Simulation summary

formula	space group	functional	result
Hf2AgIn3	P4/mmm	r²SCAN	plasma frequency 4.48 eV; rms Fermi velocity 5.78 ×10⁵ m/s; resistivity times mean free path 15.6 ×10⁻¹⁶ Ω m²; lowest plasma frequency 3.90 eV; highest plasma frequency 4.75 eV; resistivity times mean free path along best axis 14.3 ×10⁻¹⁶ Ω m²
Ru2HfSi	P4/mmm	r²SCAN	resistivity times mean free path along worst axis 146 ×10⁻¹⁶ Ω m²
YbThGe2O7	C2	r²SCAN	absorption of a small sphere in water (400 to 700 nm) 3.9 μm²/μm³; absorption of a small sphere in water (700 to 1350 nm) 4.8 μm²/μm³
Nb3Cr3N	Fd-3m	r²SCAN	bulk modulus 214 GPa